First-principles data

Compound	Symmetry	Case	Functional	WF [eV]
La2Ru	No. 139	(105) facet	r2SCAN+rVV10	2.5
tsumoite (BiTe)	-	(0001) facet	DFT-PBEsol	4.6
TiAl2	No. 141	(118) facet	DFT (r2SCAN)	4.3
BaNi2P4	No. 180	(10-14) facet, NM calculation	DFT (r2SCAN)	3.8
CuAl2-type FeGe2	-	(101) facet	DFT (r2SCAN)	4.5
Fe6Ga2N	No. 225	(111) facet	DFT (r2SCAN)	5.0
TiBeC	No. 194	(10-14) facet	DFT (r2SCAN)	4.3
Bi4GeTe4	No. 164	(10-11) facet	r2SCAN+D4	4.4